Computed values

## PdGa6Al intermetallic (space group No. 12)
DFT-r2SCAN results
bare Drude plasma energy: 6.13 eV
lowest of the three principal unscreened plasma energies: 5.14 eV
lowest volume plasmon energy E_p: 14.56 eV
plasmonic quality factor −ε_1/ε_2 at 633 nm: 0.47
absorptance averaged over the solar spectrum in the opaque limit: 27 %
fraction of daylight transmitted by a 10-nm-thick film: 11 %